Computed values

At the DFT (LDA) level, Si3Ge2Sn (P3m1) shows a minimum optical phonon frequency ω_min at the Γ point (imaginary modes negative) of 59.31 cm⁻¹.
At the DFT-PBE level, Cd2AsCl (P3m1) shows a mean atomic volume of 31.0 Å³/atom.
According to DFT (LDA), tetragonal ZrHfPb2O6 (P4mm, no. 99) has an effective mass of electrons of 0.32 m0.
According to DFT-PBEsol, RbFeF4 (P4/mmm) (+3% biaxial strain in the (001) plane, other dimensions held) has a calculated E_gap of 1.15 eV.